Simulation summary

PET-OMat-S (machine-learned potential) run on Cd3BeZnSeTe4 in C222 finished: lowest optical phonon at the zone centre (negative if imaginary) = 33.73 cm⁻¹
RPBE run on cubic Cs3AlF6, uniaxial strain ε = +1% along [111] finished: energy relative to the unstrained cell = 0.033 meV/atom, uniaxial stress, positive in tension = 0.042 GPa
Tersoff (force field) run on GeSi5 in P3m1, at 2 gigapascals (remark: without LO-TO splitting) finished: top optical phonon = 540 cm⁻¹
DFT (PBEsol) run on TiSi2NbC4 in P3m1, (0001)-plane biaxial strain: -2.4% finished: density of states within about 0.2 eV of the Fermi level = 0.319 states/eV per atom, energy relative to the unstrained cell = 18.80 meV/atom, mean in-plane stress, positive in tension = -10.82 GPa
DFT (r2SCAN) run on MoReS4, isolated sheet, +1.6% equibiaxial in-plane strain finished: lowest optical phonon at the zone centre (negative if imaginary) = 139.0 cm⁻¹
DFT (r2SCAN) run on TaTi3Si4 in Pmmm, +1.5% biaxial strain in the (001) plane finished: calculated band gap = 0.00 eV
DFT (PBE) run on ScSi2NbO8 in I-4m2 finished: mean electron mass = 2.03 electron masses
DFT-LDA run on tetragonal BaFe2As2, (110)-plane biaxial strain: -2.25% (remark: doubtful) finished: calculated band gap = 0.00 eV [lab value: unstrained BaFe2As2 (phase not stated): band gap = 0 eV (a metal, no gap)]
AM05 run on MgSnN2 in R-3m finished: density of states within about 0.2 eV of the Fermi level = 0.270 states/eV per atom, mean Fermi velocity = 2.691 10⁵ m/s
CHGNet 0.3.0 (machine-learned potential) run on CdZnSiO4 in Pmc2_1 finished: volume = 10.3 Å³ per atom
DFT (r2SCAN) run on Hf4ZrN5 in Immm, +1% biaxial strain in the (001) plane finished: lattice constant a = 3.231 Å, lattice constant b = 4.572 Å, lattice constant c = 15.90 Å, density = 12.37 g/cm³, mean distance to the nearest neighbour = 2.250 Å, shortest distance from Hf to its first shell of neighbours = 2.225 Å
PET-MAD-S 1.6 (machine-learned potential) run on Mg2In2O5 in P6_3/mmc, (11-20)-plane biaxial strain: +2% finished: energy relative to the unstrained cell = 5.680 meV/atom, mean in-plane stress, positive in tension = 3.557 GPa
B3LYP run on MoSeTe in P-6m2 finished: calculated band gap = 1.35 eV
DFT (PBEsol) run on Li2AgHF2 in P-3m1, (0001)-plane biaxial strain: -2.25%, cell clamped out of plane finished: mean distance to the nearest neighbour = 2.054 Å, shortest distance from H to its first shell of neighbours = 2.017 Å, longest distance from H to its first shell of neighbours = 2.017 Å
PET-OMat-S (machine-learned potential) run on Ti3Co3Ge2Si in P-62m finished: volume = 13.5 Å³ per atom
DFT (PBE) run on CoSe in Fm-3m, at 3 gigapascals finished: calculated band gap = 0.00 eV